{"formula": "CaMoB4", "sg": "P6/mmm", "xc": "r2SCAN", "N_3d(EF) of Ca in states/(eV·Ca atom)": 0.15, "N_4d(EF) of Mo in states/(eV·Mo atom)": 0.54, "N_2p(EF) of B in states/(eV·B atom)": 0.10}
{"formula": "Gd3YAu4", "sg": "Pmm2", "xc": "r2SCAN", "N_5d(EF) of Gd in states/(eV·Gd atom)": 0.89, "N_4f(EF) of Gd in states/(eV·Gd atom)": 0.060, "N_4d(EF) of Y in states/(eV·Y atom)": 0.90, "N_5d(EF) of Au in states/(eV·Au atom)": 0.042}
{"formula": "CaCl₃F₁₂", "sg": "#161", "xc": "r2SCAN", "N_3d(EF) of Ca in states/(eV·Ca atom)": 0.031, "N_3p(EF) of Cl in states/(eV·Cl atom)": 1.84, "N_2p(EF) of F in states/(eV·F atom)": 0.54}
{"formula": "BaTi2As2", "sg": "I4/mmm", "xc": "r2SCAN", "N_5d(EF) of Ba in states/(eV·Ba atom)": 0.39, "N_3d(EF) of Ti in states/(eV·Ti atom)": 1.59, "N_4s(EF) of As in states/(eV·As atom)": 0.009, "N_4p(EF) of As in states/(eV·As atom)": 0.11}
{"formula": "YGa6Al", "sg": "P4/mmm", "xc": "r2SCAN", "N_4d(EF) of Y in states/(eV·Y atom)": 0.60, "N_4s(EF) of Ga in states/(eV·Ga atom)": 0.080, "N_4p(EF) of Ga in states/(eV·Ga atom)": 0.25, "N_3p(EF) of Al in states/(eV·Al atom)": 0.15}
{"formula": "Nb₂La₃N₆", "sg": "#139", "xc": "r2SCAN", "N_5d(EF) of La in states/(eV·La atom)": 0.20, "N_4f(EF) of La in states/(eV·La atom)": 0.065, "N_4d(EF) of Nb in states/(eV·Nb atom)": 0.38, "N_2p(EF) of N in states/(eV·N atom)": 0.043}
{"formula": "Ni₂ScCaP₂", "sg": "#164", "xc": "r2SCAN", "N_3d(EF) of Ca in states/(eV·Ca atom)": 0.090, "N_3d(EF) of Sc in states/(eV·Sc atom)": 0.26, "N_3d(EF) of Ni in states/(eV·Ni atom)": 0.38, "N_3p(EF) of P in states/(eV·P atom)": 0.21}
{"formula": "Nb₃Ta₂Hf", "sg": "#123", "xc": "r2SCAN", "N_5d(EF) of Hf in states/(eV·Hf atom)": 1.51, "N_5d(EF) of Ta in states/(eV·Ta atom)": 1.19, "N_4d(EF) of Nb in states/(eV·Nb atom)": 1.40}
{"formula": "Ag3TcI2Cl6", "sg": "C2/m", "xc": "r2SCAN+rVV10", "N_4d(EF) of Ag in states/(eV·Ag atom)": 0.38, "N_4d(EF) of Tc in states/(eV·Tc atom)": 0.31, "N_5p(EF) of I in states/(eV·I atom)": 0.80, "N_3p(EF) of Cl in states/(eV·Cl atom)": 0.19}
{"formula": "Zn₂Ru₂LaC", "sg": "#123", "xc": "r2SCAN", "N_5d(EF) of La in states/(eV·La atom)": 0.80, "N_4f(EF) of La in states/(eV·La atom)": 0.10, "N_4d(EF) of Ru in states/(eV·Ru atom)": 0.50, "N_3d(EF) of Zn in states/(eV·Zn atom)": 0.015, "N_2p(EF) of C in states/(eV·C atom)": 0.15}
{"formula": "GaPdNi", "sg": "#129", "xc": "r2SCAN", "N_3d(EF) of Ni in states/(eV·Ni atom)": 0.75, "N_4d(EF) of Pd in states/(eV·Pd atom)": 0.23, "N_4s(EF) of Ga in states/(eV·Ga atom)": 0.11, "N_4p(EF) of Ga in states/(eV·Ga atom)": 0.28}
{"formula": "Sc2Mg3Cu4", "sg": "P-3m1", "xc": "r2SCAN", "N_3d(EF) of Sc in states/(eV·Sc atom)": 1.25, "N_3d(EF) of Cu in states/(eV·Cu atom)": 0.10}
{"formula": "CuAgF₄", "sg": "#140", "xc": "r2SCAN+U", "N_4d(EF) of Ag in states/(eV·Ag atom)": 1.89, "N_3d(EF) of Cu in states/(eV·Cu atom)": 0.24, "N_2p(EF) of F in states/(eV·F atom)": 0.38}
{"formula": "RuCo₃La₈", "sg": "#8", "xc": "r2SCAN", "N_5d(EF) of La in states/(eV·La atom)": 0.78, "N_4f(EF) of La in states/(eV·La atom)": 0.070, "N_3d(EF) of Co in states/(eV·Co atom)": 0.23, "N_4d(EF) of Ru in states/(eV·Ru atom)": 0.17}
{"formula": "Ga₂MgSc", "sg": "#63", "xc": "r2SCAN", "N_3d(EF) of Sc in states/(eV·Sc atom)": 0.82, "N_4s(EF) of Ga in states/(eV·Ga atom)": 0.038, "N_4p(EF) of Ga in states/(eV·Ga atom)": 0.32}
{"formula": "Al₃CuLa₃Ge₂", "sg": "#189", "xc": "r2SCAN", "N_5d(EF) of La in states/(eV·La atom)": 0.66, "N_4f(EF) of La in states/(eV·La atom)": 0.076, "N_3d(EF) of Cu in states/(eV·Cu atom)": 0.19, "N_3p(EF) of Al in states/(eV·Al atom)": 0.28, "N_4s(EF) of Ge in states/(eV·Ge atom)": 0.017, "N_4p(EF) of Ge in states/(eV·Ge atom)": 0.33}